Computed values

PBEsol ΔSCF on r2SCAN+rVV10 geometries gives a Ge atom (bonded to 4 Cl, and to 2 O of the surface) of intact adsorbed GeCl4 on hydroxylated monoclinic HfO2(-111) surface (2.3 terminal OH/nm², 2.3 bridging OH/nm²) (coverage 0.76 × 10¹⁴ cm⁻²) (remark: not checked against measurements; a 3p hole stands in for the 3d one; at best metastable, as a reacted form is lower) a Ge 3d5/2 core-level shift with respect to Ge bound to 4 Cl atoms in gaseous GeCl4 of -2.59 eV.